Computed values

According to PET-OMat-S (machine-learned potential), trigonal Hg3S2SnTe2 (P3m1) (6 GPa) (remark: without LO-TO splitting) has a highest zone-center phonon of 271 cm-1. According to MACE-MPA-0 (machine-learned potential), orthorhombic NbPd (Pmma) (at the lattice parameters of VPd) (remark: without LO-TO splitting) has a highest zone-center phonon of 307 cm-1. At the GFN1-xTB (tight binding) level, In5As4Sb (I-4) (remark: without LO-TO splitting) shows a highest zone-center phonon of 227 cm-1. According to CHGNet 0.3.0 (machine-learned potential), rhombohedral KSe2Sm (R-3m) (1 GPa) (remark: without LO-TO splitting) has a highest zone-center phonon of 144 cm-1.